Calculated properties

A Ga atom (bonded to 4 O; 3.79 Å from the defect) at an O vacancy (charge +2; the missing O was bonded to 2 Ga and 1 Zn; nearest metals Ga at 2.0 Å, Ga at 2.4 Å, Zn at 2.9 Å, Ga at 3.0 Å and Zn at 3.7 Å) in amorphous ternary oxide containing gallium and zinc in a mole ratio of 2 to 1 was studied in LAK on r2SCAN geometries (remark: such values missed their lab check; a learned potential made the glass; includes a lasting rearrangement of the glass), where its quadrupole interaction constant C_Q of the ⁷¹Ga nucleus equals -17.9 MHz.

Within LAK on r2SCAN geometries, a Ga atom (with a share of the trapped electrons; neighbours O at 1.87, 1.90 and 1.93 Å; nearest metal Ga at 2.71 Å; 1.58 Å from the defect) at an O vacancy (charge 0; the missing O was bonded to 2 Ga and 1 Zn; nearest metals Ga at 1.2 Å, Ga at 1.6 Å, Zn at 2.1 Å, Zn at 2.8 Å and Ga at 3.2 Å) in amorphous Ga-Zn oxide (Ga:Zn = 1:1) (remark: such values missed their lab check; a learned potential made the glass) is found to have a quadrupole interaction constant C_Q of the ⁷¹Ga nucleus of -13.9 MHz and a ηQ of 0.81.

A Ga atom (with a share of the trapped electrons; neighbours O at 1.93, 1.96 and 2.03 Å; nearest metal Zn at 2.43 Å; 2.77 Å from the defect) at interstitial H (charge -1; as a hydroxyl; nearest metals Zn at 2.4 Å, Zn at 2.6 Å, Zn at 2.7 Å, Zn at 2.7 Å and Zn at 2.7 Å) in amorphous Ga-Zn oxide (Ga:Zn = 1:5) was studied in DFT-r2SCAN (remark: such values missed their lab check; a learned potential made the glass; metals trap two of the electrons, and in HSE06 such forms are almost never as stable as charge +1; includes a lasting rearrangement of the glass), where its quadrupole interaction constant C_Q of the ⁷¹Ga nucleus equals -28.6 MHz and its ηQ equals 0.66.

Within HSE06 on r2SCAN geometries, a Ga atom (bonded to 4 O; 2.51 Å from the defect) at an O vacancy (charge +2; the missing O was bonded to 3 In and 1 Ga; nearest metals In at 2.4 Å, In at 2.4 Å, Ga at 2.5 Å, In at 2.6 Å and Ga at 3.1 Å) in amorphous ternary oxide containing indium and gallium in a mole ratio of 1 to 1 (remark: such values missed their lab check; a learned potential made the glass; includes a lasting rearrangement of the glass) is found to have a quadrupole interaction constant C_Q of the ⁷¹Ga nucleus of -14.0 MHz.